DFT results

## monoclinic SnPb₃HgSe₅ (#8)
r2SCAN results
remark: doubtful: the cell and its end members may not have kept one structure
energy of mixing from Sn4HgSe5 and Pb4HgSe5 in the C2/m structure: -0.274 meV/atom